Computed values

Task: estimate the DFT-HSE06 result for the (100) surface of KAuCl2 (C2/m) (12.2 Å film).
Answer: ionization potential 7.20 eV

Task: estimate the r2SCAN+rVV10 result for an AgZnPO$_4$(100) slab (I-4) (7.7 Å thick film).
Answer: ionization potential 7.11 eV